Calculations on LaMgPt2Ga [I-4m2] with r²SCAN yield a volume of 20.3 Å³ per atom.
With r²SCAN, we obtain for TmNi10Si2 [P4/nmm] a silicon electric field gradient (V_zz) of -3.07 ×10²¹ V/m² and an asymmetry parameter η of the Si EFG tensor of 0.60.